Calculated properties

MACE-MPA-0 (machine-learned potential) gives SnTiSi₂O₈ (P3m1) (remark: doubtful: the cell and its end members may not have kept one structure) a mixing enthalpy with respect to P3m1 TiSi₃O₈ and P3m1 TiSn₃O₈ of -3.694 meV/atom.